Computed values

We ran PBE+D3(BJ) on a sheet of CdSnS3 in R3m (1 layer) and found that its energy of cleavage is 0.48 J/m².
When a 2D sheet of monoclinic SnPtS2Se2 in Pm (2-layer) is calculated with DFT (LDA), the energy of cleavage is 0.26 J/m².
When a 2D sheet of monoclinic ordered Sb2Se0.5Te2.5 in Cm (2-layer) is calculated with PBE+D3(BJ), the energy of cleavage is 0.47 J/m².
When a 2D sheet of rhombohedral cadmium chloride in R-3m (4-layer) is calculated with SevenNet-0+D3(BJ) (machine-learned potential), the energy of cleavage is 0.19 J/m².
We ran PBE+D3(BJ) on a 2D sheet of rhombohedral WSSe in R3m (2-layer) and found that its energy of cleavage is 0.63 J/m².
When a 2D sheet of monoclinic ordered Sn0.5Ge0.5Sb2Se4 in C2/m (2-layer) is calculated with PET-MAD-S 1.6 (machine-learned potential) (remark: doubtful: it includes the strain energy of another functional's geometry), the energy of cleavage is 0.08 J/m².
We ran r2SCAN+D3(BJ) on a sheet of Sb2SeTe2 in R3m (2 layers) and found that its energy of cleavage is 0.38 J/m².
When a 2D sheet of triclinic Re3Se4Cl in P-1 (1-layer-thick film) is calculated with SevenNet-l3i5+D3(BJ) (machine-learned potential), the energy of cleavage is 0.41 J/m².
We ran rev-vdW-DF2 on a sheet of GeBiSbTe4 in P21/m (1 layer) and found that its energy of cleavage is 0.33 J/m².
We ran rVV10 on a 2D sheet of rhombohedral GeTiO3 in R-3 (1-layer-thick film) and found that its energy of cleavage is 0.30 J/m².
We ran PET-OMAD-S+D3(BJ) (machine-learned potential) on a 2D sheet of hexagonal tungsten disulfide in P63/mmc (3-layer) and found that its energy of cleavage is 0.96 J/m².
We ran PBE+D3(BJ) on a 2D sheet of monoclinic ordered W0.5Mo0.5STe in Pm (2-layer) and found that its energy of cleavage is 0.55 J/m².
We ran DFT (LDA) on a 2D sheet of Janus SnSSe (3-layer) and found that its energy of cleavage is 0.19 J/m².
When a 2D sheet of monoclinic ordered Ge0.5Si0.5P in Cm (3-layer) is calculated with PBEsol+D3 (remark: doubtful: it includes the strain energy of another functional's geometry), the energy of cleavage is 0.60 J/m².
When a 2D sheet of monoclinic Hf3S5Se in Cm (2-layer) is calculated with SevenNet-0+D3(BJ) (machine-learned potential), the energy of cleavage is 0.44 J/m².
When a 2D sheet of monoclinic AgP2SbSe6 in C2 (1-layer-thick film) is calculated with MACE-MPA-0+D3(BJ) (machine-learned potential), the energy of cleavage is 0.32 J/m².
When a sheet of 1T-TiSe2 in P-3m1 (4 layers) is calculated with PBE+D3(BJ), the energy of cleavage is 0.62 J/m².
When a 2D sheet of monoclinic ordered HfS0.5Se1.5 in C2/m (3-layer) is calculated with PET-OMat-S+D3(BJ) (machine-learned potential), the energy of cleavage is 0.43 J/m².
When a sheet of 2H-LaBr2 in P63/mmc (3 layers) is calculated with DFT (LDA), the energy of cleavage is 0.15 J/m².
When a 2D sheet of monoclinic palladium selenite in P21/m (2-layer) is calculated with rev-vdW-DF2, the energy of cleavage is 0.41 J/m².
When a 2D sheet of hexagonal boron nitride in P-6m2 (2-layer) is calculated with DFT (LDA), the energy of cleavage is 0.16 J/m².
When a 2D sheet of trigonal ZrSSe in P-3m1 (1-layer-thick film) is calculated with DFT (LDA), the energy of cleavage is 0.22 J/m².
When a 2D sheet of orthorhombic MoVS4 in Pmma (1-layer-thick film) is calculated with PBE+D3(BJ), the energy of cleavage is 0.58 J/m².
We ran DFT (LDA) on a 2D sheet of brucite MgH2O2 in P-3m1 (2-layer) and found that its energy of cleavage is 0.70 J/m².